Simulation summary

1. Mo3W6Nb2 (space group C2/m, no. 12): DFT (r2SCAN) bulk modulus 277 GPa
2. RhGe13Si17P (space group Pm): DFT (r2SCAN) field gradient Vzz (Rh) 11.5 ×10²¹ V/m², field gradient's asymmetry (Rh) 0.49, field gradient Vzz (P) -3.85 ×10²¹ V/m², field gradient's asymmetry (P) 0.57
3. SnInMo (space group Fddd, no. 70): DFT (r2SCAN) permittivity at 633 nm (ε1) 8.4, permittivity at 633 nm (ε2) 18
4. Ca2Ba3Sb3 (space group P63/mcm, no. 193): r2SCAN+rVV10 electrons per atom (filled shells, Ba 5p) 6.0, band centre from the valence band top (filled shells, Ba 5p) -13.93 eV, electrons per atom (filled shells, Sb 5s) 1.8, band centre from the valence band top (filled shells, Sb 5s) -8.72 eV, electrons per atom (filled shells, Sb 5p) 4.9, band centre from the valence band top (filled shells, Sb 5p) -1.95 eV
5. Rh3RuSc4 (space group I4/mmm, no. 139): DFT (r2SCAN) quadrupole coupling size (Ru) 4.62 MHz, highest NQR line (Ru) 1.39 MHz
6. VHfSr2O6 (space group C2/m, no. 12): r2SCAN+U energy above hull 22 meV/atom, density 6.61 g/cm³, formation energy with spin-orbit coupling -3.323 eV/atom
7. Ag4SF4 (space group C2/m): DFT (r2SCAN) interband ε2 (3 eV) 2.0, interband ε2 (5 eV) 2.1
8. Ni2SrP4 (space group I4/mmm, no. 139): DFT (r2SCAN) field gradient Vzz (Sr) -4.45 ×10²¹ V/m², field gradient's asymmetry (Sr) 0.00, quadrupole coupling size (Sr) 32.8 MHz, highest NQR line (Sr) 5.47 MHz, field gradient Vzz (Ni) -0.83 ×10²¹ V/m², field gradient's asymmetry (Ni) 0.00
9. VZrCrO6 (space group P42nm, no. 102): r2SCAN + spin-orbit coupling magnetic anisotropy constant -0.019 MJ/m³, magnetic anisotropy energy -0.012 meV per magnetic atom, spin magnetisation 0.36 T
10. Sc2Pd3Sn2 (space group R3m): DFT (r2SCAN) permittivity at 633 nm (ε1) 2.8, permittivity at 633 nm (ε2) 20
11. double perovskite ReLa2LiO6: DFT (r2SCAN) volume 12.5 Å³ per atom
12. Ga4Ce3Cl (space group I4/mcm, no. 140): DFT (r2SCAN) permittivity at 633 nm (ε1) 2.9, permittivity at 633 nm (ε2) 20
13. GaAgY2 (space group Fm-3m, no. 225): DFT (r2SCAN) interband ε2 (0.5 eV) 24, interband ε2 (0.75 eV) 47, interband ε2 (1 eV) 22, interband ε2 (1.25 eV) 20, interband ε2 (1.5 eV) 24, interband ε2 (2 eV) 15
14. C4H6ON2S2 (space group P-1, no. 2): r2SCAN+rVV10 elastic constant (C11) 22.9 GPa, elastic constant (C12) 10.7 GPa, elastic constant (C13) 9.1 GPa, elastic constant (C22) 13.1 GPa, elastic constant (C23) 9.7 GPa, elastic constant (C33) 16.7 GPa
15. Ti2HfCaO7 (space group P-1, no. 2): DFT (r2SCAN) electron mass (at 6° from the normal to the bc plane) 4.5 m_e, electron mass (along b) 6.2 m_e
16. Al12WMg16 (space group R3m, no. 160): DFT (r2SCAN) theoretical band gap 0.00 eV